Calculated properties

At the level of a mean-field microkinetic model on r²SCAN+rVV10//rev-vdW-DF2 (worse than guessing on published processes), thermal CoCp2/N₂O ALD of Co on Co(0001) (doses: 10 Pa for 2 s then 100 Pa for 10 s, with 5 s purges) (remark: this model missed its lab check; the model has no sink for the precursor's carbon, so any that stays limits growth; saturation is unsure, as dense layers rebuild the surface) shows a T_low of the atomic layer deposition window, scanned from 50 to 400 °C of 375 °C.